Bi$_{2}$CoO$_{9}$Sr$_{3}$ (#164) / SevenNet-0 (machine-learned potential) (remark: without LO-TO splitting) / highest zone-center phonon: 546 cm⁻¹
Ge$_{7}$Si (#115), uniaxial [100] strain of -1% / DFT (r2SCAN) (remark: without LO-TO splitting) / highest zone-center phonon: 403 cm⁻¹
Mg4RuCu3 (P4/mmm) / SevenNet-0 (machine-learned potential) (remark: without LO-TO splitting) / highest zone-center phonon: 296 cm⁻¹
InNi2Al (P4/mmm) / DFT-PBEsol (remark: without LO-TO splitting) / highest zone-center phonon: 313 cm⁻¹